{"compound": "C15 Laves phase BaPd₂", "space_group": "Fd3̄m", "system": "element: H", "method": "the filling of voids (a learned potential's choice of filling)", "H atoms taken up per formula unit": 0.5}
{"compound": "ZrRhSi", "space_group": "Pnma", "system": "element: H", "method": "the filling of voids (a learned potential's choice of filling)", "H atoms taken up per formula unit": 1}
{"compound": "B2 LaIn", "system": "element: H", "method": "the filling of voids (a learned potential's choice of filling)", "H atoms taken up per formula unit": 2}